Simulation summary

restructured pre-fluorinated wurtzite ZnO(101̄0) carrying F, following adsorption of 3.0 HF nm⁻², surface unit cell of 1.34 nm² | r2SCAN+rVV10 (remark: a rebuilt layer, which a real surface needn't reach) | average Bader charge, before surface modification, on surface Zn atoms that receive 1 added F: 1.33 e | Q_Bader (mean, after modification) of surface Zn bonded to 1 added F: 1.40 e | bond distance before modification, averaged over the intact back bonds to the F and O neighbors of surface Zn that goes on to bind 1 added F: 1.977 angstrom | avg. length of intact Zn–F/Zn–O back bonds, after modification, surface Zn with 1 added F: 1.988 angstrom